* alpha-Zr [P63/mmc]: GGA-PBE (remark: doubtful: it includes the strain energy of another functional's geometry) energy relative to bcc -84.75 meV per atom
* hcp cesium: PBE+D4 (remark: doubtful) energy relative to bcc -8.12 meV per atom
* Mo [Fm-3m]: GGA-PBEsol (remark: doubtful: it includes the strain energy of another functional's geometry) energy relative to bcc 465.9 meV per atom
* hcp K [P63/mmc]: TPSS (remark: doubtful: it includes the strain energy of another functional's geometry) energy relative to bcc 2.21 meV per atom
* iron (Fe) [Im$\bar{3}$m], Fmmm symmetry prior to relaxation: r²SCAN (remark: doubtful: it includes the strain energy of another functional's geometry) energy relative to bcc -5.82 meV per atom
* fcc copper: GFN1-xTB (tight binding) energy relative to bcc -20.70 meV per atom